We ran PBE on InSb (space group Pmmn) and found that its a-axis length is 5.953 Å, its cell length b is 5.994 Å, its lattice parameter c is 3.201 Å, its theoretical density is 6.879 g cm⁻³, its mean nearest-neighbour (NN) spacing is 3.083 Å and its minimum nearest-neighbour distance is 3.083 Å. In experiments on InSb (cubic -43m, F-43m), the density is 5770 kg/m³.
We ran PBE on Sc3GaN4 (space group I4/mmm) and found that its a-axis length is 4.480 Å, its lattice parameter c is 8.883 Å, its theoretical density is 4.855 g cm⁻³, its mean nearest-neighbour (NN) spacing is 2.218 Å and its minimum nearest-neighbour distance is 2.208 Å.